Task: estimate the r2SCAN ΔSCF on r2SCAN+rVV10 geometries result for a surface W atom (bonded to 10 W, and to C and S of the adsorbate; 0.1 Å above the adsorbate-free surface's top heavy atom) beside reacted thiophene (split into C4H4 (on W) and S (on W)) on bare W(110) (coverage 0.88 per nm²) (remark: its lab check passed, but had no case like this; other products may be lower).
Answer: W 4f7/2 core-level binding energy relative to E_F (calibrated against one experimental peak) 31.33 eV, binding energy offset of the tungsten 4f7/2 photoemission peak from the substrate's own peak -0.06 eV, initial-state part of BE(W 4f7/2) − BE(substrate W 4f7/2) 0.05 eV and relaxation contribution to the W 4f7/2 chemical shift with respect to the substrate peak -0.11 eV